First-principles data

Crystal & Symmetry & Functional & Result \\
\hline
Mn$_{2}$Na$_{10}$O$_{9}$ & P$\bar{1}$ & r²SCAN+U & average Bader charge of Na 0.86 e; average Bader charge of Mn 1.80 e; average Bader charge of O -1.35 e \\
CuFeZr$_{2}$ & Fm$\bar{3}$m & DFT (r2SCAN) & average Bader charge of Zr 1.26 e; average Bader charge of Fe -1.36 e; average Bader charge of Cu -1.16 e \\
Ga$_{3}$IrMg & P2$_{1}$/m & DFT (r2SCAN) & average Bader charge of Mg 1.53 e; average Bader charge of Ir -1.65 e; average Bader charge of Ga 0.04 e \\
Fr$_{3}$HSe$_{2}$O$_{8}$ & Cm & DFT (r2SCAN) & average Bader charge of Fr 0.92 e; average Bader charge of H 0.64 e; average Bader charge of Se 2.92 e; average Bader charge of O -1.16 e \\